Calculations on ruthenium thermal ALD on Ru(10-11), metal precursor Ru(C5H4C2H5)2, co-reactant NH3 (doses: 10 Pa for 2 s then 100 Pa for 10 s, with 5 s purges) with a mean-field microkinetic model on optB88-vdW//rev-vdW-DF2 (worse than guessing on published processes) (remark: this model missed its lab check; the model has no sink for the precursor's carbon, so any that stays limits growth; no growth of Ru; that may be false, as this functional puts deposition too far uphill) yield a net per-cycle Ru growth at 400 °C of 0.084 atoms/nm².